Calculated properties

CdZn5S5Se [No. 8], neutral sulfur-site vacancy (site 1 of 5), 36-atom supercell, referenced to the pure elements by DFT (PBEsol) → formation energy E_f 2.98 eV
V6IrNi [No. 200], substitutional gold on the iridium site, 1 of 4 replaced by DFT (r2SCAN) → density of states within about 0.4 eV of the Fermi energy 1.054 states/eV per atom
ZrTi2NbN4 [No. 99] by DFT (r2SCAN) → lattice parameter a 3.106 Å, lattice parameter c 8.734 Å
Pd6Ag2B(111) surface [No. 225], film thickness 13.9 Å by HSE12s → theoretical band gap 0.00 eV
Rb2MnF5 [No. 123], neutral manganese-site vacancy, cell size N_atoms = 32 by hybrid DFT (HSE06) → theoretical max. energy gap near EF 2.165 eV, theoretical HOMO-LUMO gap 0.209 eV, net spin magnetic moment per cell 1 μ_B, largest atomic spin magnetic moment 3.424 μ_B
TiPdZn2(110) surface [No. 216], film thickness 6.5 Å by DFT (r2SCAN) → surface energy 1.65 J m-2
In4Al3As6Sb [No. 8], neutral arsenic-site vacancy (site 2 of 6), 42-atom supercell, referenced to the pure elements by r2SCAN+rVV10 (remark: doubtful: it includes the strain energy of another functional's geometry) → formation energy E_f 3.06 eV
LaNi6Si4 [No. 187] by DFT (r2SCAN) → density of states within about 0.4 eV of the Fermi energy 0.547 states/eV per atom
Ir6NiGa5(001) surface [No. 71], film thickness 19.1 Å by DFT (r2SCAN) → density of states within about 0.2 eV of the Fermi energy 0.376 states/eV per atom, spin polarization around the Fermi energy -25.01 %, largest atomic spin magnetic moment 1.077 μ_B
Rb2ZnGe [Cmcm], (010) surface, 11.8 Å film by DFT (PBEsol) → electron work function 2.47 eV
RbTaP2O8 [No. 12], neutral phosphorus-site vacancy, cell size N_atoms = 36 by DFT (r2SCAN) → theoretical max. energy gap near EF 2.253 eV, theoretical HOMO-LUMO gap 0.524 eV
PtPdIn [C2/m], neutral Pt-on-Pd antisite, 36-atom cell, from the pure elements by DFT (r2SCAN) → formation energy E_f 0.16 eV
Ga7AlSe6S2 [No. 156], substitutional tellurium on the sulfur site (next to 3 Ga), 1 of 6 replaced by rVV10 → energy of substitution 0.82 eV
Hf3ZrCN2 [No. 160], substitutional oxygen on the nitrogen site (next to 6 Hf), 1 of 8 replaced by DFT (PBEsol) → density of states within about 0.4 eV of the Fermi energy 0.460 states/eV per atom
WPt5Cu4(110) surface [No. 123], film thickness 7.8 Å by DFT (r2SCAN) → mean nearest-neighbour distance 2.606 Å, extent of the slab's atomic coordinates along the surface normal 5.938 Å, shortest interatomic distance d_min 2.567 Å
Ca3N2 [R-3c] by hybrid DFT (HSE06) → V/N 18.1 Å^3/atom